Computed values

compound & symmetry & case & functional & remark & result \\
\hline
Zr2Zn3Ga3 & Pmmm & Tl substituting for Ga (next to 2 Ga, 6 Zn and 4 Zr), 1 in 12 & SG4 & - & electronic DOS in a window of about ±0.4 eV centered on the Fermi energy 0.268 states/eV per atom \\
IrGe & Pnma & (100) surface, 8.3 Å film & r2SCAN & - & vacuum work function 4.88 eV \\
W2S3Se & Pc & - & Hartree-Fock & - & calculated widest DOS gap near the Fermi level E$_{F}$ 6.010 eV; calculated HOMO-LUMO gap 6.010 eV \\
Ga$_{4}$CaO$_{7}$ & C2/c & O-site P (site 1 of 4), 1 out of 14 & AM05 & doubtful: the k-mesh, or the interpolation on it, may be too coarse & calculated widest DOS gap near the Fermi level E$_{F}$ 0.340 eV \\
CoNi2InSb & P-6m2 & Sn substituting for In, 1 in 6 & r2SCAN & - & spin polarization P close to the Fermi level -20.36 %; largest on-site spin moment 0.627 μB \\
Al$_{3}$Pd & Pnma & neutral missing Al atom (site 1 of 2), calculated in a cell of 32 atoms & optB88-vdW & - & electronic DOS in a window of about ±0.4 eV centered on the Fermi energy 0.298 states/eV per atom \\
Pt$_{3}$Mg$_{4}$ & R$\bar{3}$m & - & PET-OMAD-S (machine-learned potential) & - & lowest optical-branch frequency at the BZ center (negative for an imaginary mode) 64.12 cm-1 \\
Zn$_{3}$La$_{2}$Ba & P4/mmm & (110) surface, thickness t = 5.3 Å & HSE06 & doubtful & electronic DOS in a window of about ±0.2 eV centered on the Fermi energy 0.885 states/eV per atom \\
Ag6Cu3AlIn2 & C2/m & - & PBEsol & - & calculated bandgap 0.00 eV \\
Y2SnC & P63/mmc & (10-10) surface, 12.4 Å film & PBEsol & doubtful & electronic DOS in a window of about ±0.2 eV centered on the Fermi energy 0.520 states/eV per atom \\
SnAu$_{6}$In$_{2}$Sb & Pmm2 & - & PBEsol & doubtful & mixing enthalpy with respect to Pmmn InAu$_{3}$Sn and Pmmn InAu$_{3}$Sb -0.788 meV atom⁻¹ \\
YURh4B4C2 & Cmmm & - & PBEsol & - & electronic DOS in a window of about ±0.4 eV centered on the Fermi energy 0.706 states/eV per atom; spin polarization P close to the Fermi level 53.51 %; VRH shear modulus G 59.43 GPa; Young's modulus (Voigt–Reuss–Hill average) 164.2 GPa; highest zone-center phonon frequency of the computed cell 1295 cm-1; largest on-site spin moment 1.359 μB \\